DFT results

We ran r2SCAN meta-GGA on a Ga atom (bonded to 5 O; 3.81 Å from the defect) at an O vacancy holding one H (charge +1; as H on metal; the missing O was bonded to 2 In and 2 Zn; nearest metals In at 2.0 Å, Zn at 2.2 Å, In at 2.2 Å, Zn at 2.3 Å and Ga at 3.4 Å) in low-density a-InGaZnO$_4$ model with ρ = 5.24 g·cm⁻³ (remark: not checked against measurements; a learned potential made the glass; without the cell's charged background, about 0.2 eV higher per unit of positive charge; with the core hole its sign may differ) and found that its initial-state contribution to the Ga 1s binding energy shift from the average over Ga atoms in the defect-free film is 0.04 eV and its initial-state ΔBE(Ga 1s) vs. the same atom without the defect is 0.16 eV.